First-principles data

[rSCAN] antifluorite K2Te: electron band mass = 0.31 m_e
[PBEsol] RbLuTe2 (R-3m, no. 166): electron band mass = 0.42 m_e
[PBEsol] zinc-blende CdS (F-43m, no. 216), at 6 GPa: electron band mass = 0.12 m_e [experiment: CdS (wurtzite, P63mc) at ambient pressure: electron mass 0.21 m_e (300 K)]
[MS2] Cs2AgSbCl6 double perovskite, at 2 GPa: electron band mass = 0.36 m_e